Calculated properties

| compound | symmetry | system | functional | average outward displacement of the defect's nearest neighbors [angstrom] | maximum change in position of a host atom [angstrom] |
|---|---|---|---|---|---|
| monoclinic Hf₄Zr₂C₃N₃ | Cm | neutral vacant nitrogen site (site 3 of 3), 24-atom cell | r²SCAN | 0.037 | 0.046 |